First-principles data

tungsten [Im-3m], hop of a single Ga impurity into an adjacent W vacancy, 2.74 Å jump with fractional vector 0.5, 0.5, 0.5 / RPBE + a wind-force scattering model (remark: the same calculation in r2SCAN missed its lab check; the calculated sign isn't robust; its sign is often wrong in transition metals) / electron-wind coefficient K = Z*_wind ρ for current along the jump (negative for a push along the electron flow) 25 μΩ cm
hafnium monosilicide [Pnma], single Si self-diffusion hop by the vacancy mechanism, 2.45 Å jump with fractional vector -0.09, 0.5, 0.28 / r²SCAN + a wind-force scattering model (remark: this method missed its lab check; its sign is often wrong in transition metals) / electron-wind coefficient K = Z*_wind ρ for current along the jump (negative for a push along the electron flow) -101 μΩ cm / K (= Z*w·ρ, I ∥ b, negative along the electron flow) 71 μΩ cm / K (= ρ·Z_wind, j ∥ c, negative along the electron flow) -370 μΩ cm
ruthenium [P63/mmc], hop of a single Sn impurity into an adjacent Ru vacancy, 2.7 Å jump with fractional vector 1, 1, 0 / LAK + a wind-force scattering model (remark: the same calculation in r2SCAN missed its lab check; its sign is often wrong in transition metals) / electron-wind coefficient K = Z*_wind ρ for current along the jump (negative for a push along the electron flow) 84 μΩ cm
rhodium metal [Fm-3m], hop of a single Ir impurity into an adjacent Rh vacancy, 2.69 Å jump with fractional vector 0, 0.5, 0.5 / r²SCAN + a wind-force scattering model (remark: this method missed its lab check; the calculated sign isn't robust; its sign is often wrong in transition metals) / electron-wind coefficient K = Z*_wind ρ for current along the jump (negative for a push along the electron flow) 0.000 μΩ cm
ScSi [Cmcm], jump of one host Sc atom into a neighboring Sc vacancy, 3.49 Å jump with fractional vector -0.5, -0.22, -0.5 / PBEsol + a wind-force scattering model (remark: the same calculation in r2SCAN missed its lab check; its sign is often wrong in transition metals) / electron-wind coefficient K = Z*_wind ρ for current along the jump (negative for a push along the electron flow) -205 μΩ cm
calcium disilicide [R-3m], single Si self-diffusion hop by the vacancy mechanism, 2.38 Å jump with fractional vector -0.33, 0.33, 0.03, from the 6c Si site whose nearest neighbor is Si at 2.38 Å to an equivalent one / RPBE + a wind-force scattering model (remark: the same calculation in r2SCAN missed its lab check; may be far off, as the crystal has few carriers) / electron-wind coefficient K = Z*_wind ρ for current along the jump (negative for a push along the electron flow) -721 μΩ cm
AuAl [P21/m], single Al self-diffusion hop by the vacancy mechanism, 2.94 Å jump with fractional vector -0.11, -0.5, 0.36, from the 2e Al site whose nearest neighbor is Au at 2.59 Å to an equivalent one, cell with β = 92° / r²SCAN + a wind-force scattering model (remark: this method missed its lab check) / electron-wind coefficient K = Z*_wind ρ for current along the jump (negative for a push along the electron flow) -66 μΩ cm
pentamolybdenum trisilicide [I4/mcm], single Si self-diffusion hop by the vacancy mechanism, 3.33 Å jump with fractional vector 0.17, -0.17, -0.5, from the 8h Si site to an equivalent one / r²SCAN + a wind-force scattering model (remark: this method missed its lab check; the calculated sign isn't robust; its sign is often wrong in transition metals) / electron-wind coefficient K = Z*_wind ρ for current along the jump (negative for a push along the electron flow) -18 μΩ cm / K (= ρ·Z_wind, j ∥ c, negative along the electron flow) 55 μΩ cm / electron-wind parameter K, effective wind charge number multiplied by resistivity, current in the basal plane perpendicular to c (negative sign: push along the electron flow) -104 μΩ cm
silver [Fm-3m], hop of a single Ni impurity into an adjacent Ag vacancy, 2.9 Å jump with fractional vector 0, 0.5, 0.5 / r²SCAN + a wind-force scattering model (remark: this method missed its lab check; rough, as its electronic state may switch along the path; not relaxed in its magnetic state) / electron-wind coefficient K = Z*_wind ρ for current along the jump (negative for a push along the electron flow) -91 μΩ cm
niobium disilicide [P6222], single Nb self-diffusion hop by the vacancy mechanism, 3.25 Å jump with fractional vector 0.5, 0, -0.33 / RPBE + a wind-force scattering model (remark: the same calculation in r2SCAN missed its lab check; its sign is often wrong in transition metals) / electron-wind coefficient K = Z*_wind ρ for current along the jump (negative for a push along the electron flow) -358 μΩ cm
Pt2Al3 [P-3m1], jump of one host Pt atom into a neighboring Pt vacancy, 2.98 Å jump with fractional vector 0.33, 0.67, -0.33 / LAK + a wind-force scattering model (remark: the same calculation in r2SCAN missed its lab check; its sign is often wrong in transition metals) / electron-wind coefficient K = Z*_wind ρ for current along the jump (negative for a push along the electron flow) -458 μΩ cm
Ti5Si3 [P63/mcm], jump of one host Si atom into a neighboring Si vacancy, 3.02 Å jump with fractional vector -0.22, 0, 0.5 / PBEsol + a wind-force scattering model (remark: the same calculation in r2SCAN missed its lab check; may be far off, as the crystal has few carriers; not relaxed in its magnetic state; its sign is often wrong in transition metals) / electron-wind coefficient K = Z*_wind ρ for current along the jump (negative for a push along the electron flow) -364 μΩ cm
hafnium disilicide [Cmcm], single Hf self-diffusion hop by the vacancy mechanism, 3.64 Å jump with fractional vector 0, 0, -1 / LAK + a wind-force scattering model (remark: the same calculation in r2SCAN missed its lab check; another atom leaves its site on the way; its sign is often wrong in transition metals) / electron-wind coefficient K = Z*_wind ρ for current along the jump (negative for a push along the electron flow) -46 μΩ cm
gold [Fm-3m], hop of a single Al impurity into an adjacent Au vacancy, 2.92 Å jump with fractional vector 0, 0.5, 0.5 / LAK + a wind-force scattering model (remark: the same calculation in r2SCAN missed its lab check) / electron-wind coefficient K = Z*_wind ρ for current along the jump (negative for a push along the electron flow) -214 μΩ cm
Pd2Al3 [P-3m1], jump of one host Al atom into a neighboring Al vacancy, 2.86 Å jump with fractional vector 0.33, 0.67, -0.29, from the 2d Al site to an equivalent one / PBEsol + a wind-force scattering model (remark: the same calculation in r2SCAN missed its lab check; its sign is often wrong in transition metals) / electron-wind coefficient K = Z*_wind ρ for current along the jump (negative for a push along the electron flow) -121 μΩ cm
niobium [Im-3m], hop of a single Mn impurity into an adjacent Nb vacancy, 2.86 Å jump with fractional vector 0.5, 0.5, 0.5 / RPBE + a wind-force scattering model (remark: the same calculation in r2SCAN missed its lab check; its sign is often wrong in transition metals) / electron-wind coefficient K = Z*_wind ρ for current along the jump (negative for a push along the electron flow) 46 μΩ cm